Calculated properties

When BaGe2Br6 in C2/m (keeping the PbGe2Br6 lattice) is calculated with DD-RSH-CAM, the calculated smallest direct gap is 4.005 eV.